DFT results

| Compound | Case | Method | Remark | Result |
|---|---|---|---|---|
| La_Hf in a stack of (001)-oriented m-HfO2 between (001)-oriented Ti3AlC electrodes | 2.8 Å from the electrode's outer plane at interface 1, at a site bonded to 6 O, 7.5×10¹³ per cm² | hybrid DFT (HSE06) | one site in one model; run without spin | defect-induced gain in Bader electrons of the electrode -0.08; Bader charge of the La atom 2.09 e |
| oxygen vacancy in TiN(001)/m-HfO2(010)/TiN(001) stack (+3.7 O/nm²) | 2.0 Å from the electrode's outer plane at interface 1, at a site bonded to 2 Hf + 1 Ti, 9.4×10¹³ per cm² | hybrid DFT (HSE06) | one site in one model; only metastable here | defect-induced gain in Bader electrons of the electrode 0.99 |
| Y substituting for Al in amorphous Al2O3 sandwiched between Mo(110) electrodes | 2.7 Å from the electrode's outer plane at interface 1, at a site bonded to 4 O, 8.9×10¹³ per cm² | DFT (PBEsol) | one site in one model | defect-induced gain in Bader electrons of the electrode -0.21; Bader charge of the Y atom 2.08 e |
| F-for-O substitution in the W(110)/a-HfO2/W(110) stack (excess O: 6.2 nm⁻²) | 1.6 Å from the electrode's outer plane at interface 1, at a site bonded to 1 Hf + 2 W, 8.8×10¹³ per cm² | LAK | one site in one model | defect-induced gain in Bader electrons of the electrode 0.50; Bader charge of the F atom -0.81 e |
| Si on Hf's site in a stack of amorphous HfO2 and amorphous SiO2 between TiN(001) electrodes with 1.7 more O per nm² | 3.4 Å from the electrode's outer plane at interface 1 (with the amorphous HfO2), in the amorphous HfO2, at a site bonded to 1 N + 6 O, 8.6×10¹³ per cm² | LAK | one site in one model | defect-induced gain in Bader electrons of the electrode -0.02; Bader charge of the Si atom 3.33 e |
| an O vacancy in a stack of monoclinic HfO2(010) between Mo(110) electrodes with 5.6 more O per nm² | 1.9 Å from the electrode's outer plane at interface 1, at a site bonded to 2 Hf + 1 Mo, 9.4×10¹³ per cm² | DFT (r2SCAN) | one site in one model | defect-induced gain in Bader electrons of the electrode 0.81; smallest molybdenum–hafnium distance spanning the vacancy 3.18 angstrom |
| H_i defect in an MIM stack, Pt(111)/a-ZrO2/Pt(111) | 2.2 Å from the electrode's outer plane at interface 1, 9.9×10¹³ per cm² | DFT (PBEsol) | one site in one model | defect-induced gain in Bader electrons of the electrode 0.37; Bader charge of the H atom 0.58 e |
| F on O's site in a stack of orthorhombic Hf0.5Zr0.5O2 between TiN(111) electrodes with 5.6 more O per nm² | 1.3 Å from the electrode's outer plane at interface 2, at a site bonded to 3 Ti + 1 Zr, 6.3×10¹³ per cm² | DFT (PBEsol) | one site in one model | defect-induced gain in Bader electrons of the electrode 0.42; Bader charge of the F atom -0.84 e |
| F-for-O substitution in a monoclinic ZrO2(010) stack with TiN(001) electrodes on both sides | 2.0 Å from the electrode's outer plane at interface 1, at a site bonded to 1 Ti + 2 Zr, 9.2×10¹³ per cm² | hybrid DFT (HSE06) | one site in one model | defect-induced gain in Bader electrons of the electrode 0.34; Bader charge of the F atom -0.82 e |
| an O vacancy in a stack of amorphous SiO2 between TiN(001) electrodes with 1.7 more O per nm² | 3.8 Å from the electrode's outer plane at interface 2, in the amorphous SiO2, at a site bonded to 2 Si, 8.6×10¹³ per cm² | hybrid DFT (HSE06) | one site in one model | defect-induced gain in Bader electrons of the electrode 0.03; d_min(Si–Si) across the vacancy 2.35 angstrom |
| Hf site occupied by Al in a stack of amorphous HfO2 between two TaN(001) contacts | 2.4 Å from the electrode's outer plane at interface 1, at a site bonded to 1 N + 6 O, 8.0×10¹³ per cm² | LAK | one site in one model; includes another atom's leaving its site | defect-induced gain in Bader electrons of the electrode 1.22; Bader charge of the Al atom 2.56 e |
| N-for-O substitution in the Ru(0001)/a-SiO2/Ru(0001) stack (excess O: 1.1 nm⁻²) | 1.2 Å from the electrode's outer plane at interface 1, at a site bonded to 1 Ru + 1 Si, 10.5×10¹³ per cm² | DFT (r2SCAN) | one site in one model; the defect moves or rebonds away from this site | defect-induced gain in Bader electrons of the electrode -0.17; N–Si bond length, the shortest bond of the N atom 1.74 angstrom; Bader charge of the N atom -1.50 e |